Simulation summary

B2GP-PLYP-D3(BJ)//ωB97X-D3(BJ) gives the gas-phase dissociation SnH2(iPr) → SnH(iPr) + H (remark: not checked against measurements) a bond dissociation energy D_0 of 1.92 eV.
ωB97M-V//ωB97X-D3(BJ) predicts that the gas-phase dissociation MoCl2(NCMe) → MoCl(NCMe) + Cl (NCMe: acetonitrile) (remark: not checked against measurements; a ground state's spin is unsure) has a bond dissociation energy D_0 of 4.20 eV.
PBE0-D3(BJ)//ωB97X-D3(BJ) predicts that the reaction BCl(NH2)(g) → B(NH2)(g) + Cl(g) (remark: not checked against measurements) has a bond dissociation energy D_0 of 4.02 eV.
r²SCAN-D4//ωB97X-D3(BJ) predicts that the gas-phase dissociation W(vinyl)Cl5 → WCl5 + C2H3 (remark: not checked against measurements) has a bond dissociation energy D_0 of 1.47 eV.
ωB97M-V//ωB97X-D3(BJ) gives the gas-phase dissociation SiH2(tBu) → SiH(tBu) + H (remark: not checked against measurements) a bond dissociation energy D_0 of 2.75 eV.
r²SCAN-D4//ωB97X-D3(BJ) predicts that the reaction WHF4(g) → WHF3(g) + F(g) (remark: not checked against measurements) has a bond dissociation energy D_0 of 5.13 eV.
CCSD(T)//ωB97X-D3(BJ) gives the gas-phase dissociation ZnMeEt → ZnMe + C2H5 (remark: not checked against measurements) a bond dissociation energy D_0 of 3.01 eV.
CCSD(T)//ωB97X-D3(BJ) predicts that the gas-phase dissociation SiCl2(OMe) → SiCl(OMe) + Cl (remark: not checked against measurements) has a bond dissociation energy D_0 of 2.63 eV.
B2GP-PLYP-D3(BJ)//ωB97X-D3(BJ) predicts that the gas-phase dissociation MoMeCl5 → MoMeCl4 + Cl (remark: not checked against measurements) has a bond dissociation energy D_0 of 1.55 eV.
CCSD(T)//ωB97X-D3(BJ) gives the reaction In(NH2)(g) → In(g) + NH2(g) (remark: not checked against measurements) a bond dissociation energy D_0 of 3.06 eV.
ωB97M-V//ωB97X-D3(BJ) gives the reaction ReO2Cl2(g) → ReOCl2(g) + O(g) (remark: not checked against measurements) a bond dissociation energy D_0 of 5.43 eV.
PBE0-D3(BJ)//ωB97X-D3(BJ) gives the gas-phase dissociation GaH2(OSiMe3) → GaH2 + OSiMe3 (remark: not checked against measurements) a bond dissociation energy D_0 of 4.57 eV.
ωB97M-V//ωB97X-D3(BJ) predicts that the gas-phase dissociation Ir(acac)(CO) → Ir(acac) + CO (acac: acetylacetonato) (remark: not checked against measurements; far from the other functionals) has a bond dissociation energy D_0 of 2.90 eV.
ωB97M-V//ωB97X-D3(BJ) gives the gas-phase dissociation SnCl3(OAc) → SnCl2(OAc) + Cl (remark: not checked against measurements) a bond dissociation energy D_0 of 3.53 eV.
ωB97M-V//ωB97X-D3(BJ) gives the gas-phase dissociation Si(iBu)F3 → Si(iBu)F2 + F (remark: not checked against measurements) a bond dissociation energy D_0 of 7.07 eV.
PBE0-D3(BJ)//ωB97X-D3(BJ) predicts that the reaction SnF2Cl(g) → SnF2(g) + Cl(g) (remark: not checked against measurements) has a bond dissociation energy D_0 of 1.65 eV.